Calculated properties

Within hybrid DFT (HSE06), NbPdBiO₅ (Pm, no. 6) is found to have a calculated band gap of 2.40 eV.

Within DFT (r2SCAN), AlCu₄Ca (Cmmm, no. 65) is found to have a resistivity at 300 K of a square wire 8 nm wide in r2SCAN of 13.4 μΩ cm.

ScAuGeTe₃ (Cm, no. 8) (no spin) was studied in r²SCAN+rVV10, where its formation energy equals -0.53 eV/atom.

monoclinic Nb₂SrO₆ was studied in DFT (r2SCAN) (remark: without LO-TO splitting), where its highest zone-center phonon frequency equals 889 cm-1.

CoPdBeAl (P4mm) was studied in DFT (r2SCAN), where its net magnetic moment equals 0.00 μB/atom.

Within r²SCAN+rVV10, BeNaF₃ (P2₁, no. 4) (remark: without LO-TO splitting) is found to have a highest zone-center phonon frequency of 976 cm-1.

CaBiHg2F7 (P1) was studied in DFT (r2SCAN), where its volume equals 17.5 Å³/atom.

LuTe₅ (P4/nmm, no. 129) was studied in r²SCAN+rVV10, where its net magnetic moment equals 0.00 μB/atom.